Computed values

Task: estimate the Boltzmann equation in r2SCAN+rVV10, with Se's mass set to 300 result for Y₆GaTe₃Se₂ (C2/m) (temperature: 300, mass of: Se, mass: 300.0) (remark: without scattering by electrons; metallic, and in good metals electrons carry most of the heat; the lattice part leaves out scattering by electrons, so may be too high).
Answer: lattice thermal conductivity along b at 300 K by the Boltzmann equation in r2SCAN, with one element's mass changed 6.08 W/(m K) and lattice thermal conductivity along c at 300 K by the Boltzmann equation in r2SCAN, with one element's mass changed 7.22 W/(m K)